Simulation summary

Calculations on Na2LiGa3Te6 in I-42d with DFT-r2SCAN yield a clamped-ion permittivity ε_∞ computed with the r2SCAN functional of 6.22.
With DFT-r2SCAN, we obtain for ZnGeSbP in Cc a clamped-ion permittivity ε_∞ computed with the r2SCAN functional of 14.30.
With DFT-r2SCAN, we obtain for RbSeO2F in P31 a clamped-ion permittivity ε_∞ computed with the r2SCAN functional of 2.74.
With DFT-r2SCAN, we obtain for Hg2SiTe4 in I-4 a clamped-ion permittivity ε_∞ computed with the r2SCAN functional of 11.38.
Calculations on LiAgI2 in P-4m2 with DFT-r2SCAN yield a clamped-ion permittivity ε_∞ computed with the r2SCAN functional of 3.81.
Calculations on MoO3·H2O in Cm with DFT-r2SCAN yield a clamped-ion permittivity ε_∞ computed with the r2SCAN functional of 4.19.
Calculations on NaNbO2 in P63/mmc with DFT-r2SCAN yield a clamped-ion permittivity ε_∞ computed with the r2SCAN functional of 7.70.
Calculations on Ag2GeWO6 in R3 with DFT-r2SCAN yield a clamped-ion permittivity ε_∞ computed with the r2SCAN functional of 5.30.
Calculations on 6R-plumbous iodide with DFT-r2SCAN yield a clamped-ion permittivity ε_∞ computed with the r2SCAN functional of 5.50. Measurements on PbI2 (2H, P-3m1) find an electronic permittivity of 5.9 (along c).
With DFT-r2SCAN, we obtain for CsBi2F7 in Cmm2 a clamped-ion permittivity ε_∞ computed with the r2SCAN functional of 2.69.
With DFT-r2SCAN, we obtain for RbAu3Se2 in P-3m1 a clamped-ion permittivity ε_∞ computed with the r2SCAN functional of 6.58.
Calculations on Pb2HgO2Br2 in C2/m with DFT-r2SCAN yield a clamped-ion permittivity ε_∞ computed with the r2SCAN functional of 5.46.
Calculations on KTaTe2 in P-6m2 with DFT-r2SCAN yield a clamped-ion permittivity ε_∞ computed with the r2SCAN functional of 12.01.
Calculations on double perovskite Sr2ZnTeO6 in I4/m with DFT-r2SCAN yield a clamped-ion permittivity ε_∞ computed with the r2SCAN functional of 3.92.
Calculations on NaCl3 in R-3m with DFT-r2SCAN yield a clamped-ion permittivity ε_∞ computed with the r2SCAN functional of 3.09.
With DFT-r2SCAN, we obtain for K2NaBP2 in Immm a clamped-ion permittivity ε_∞ computed with the r2SCAN functional of 4.32.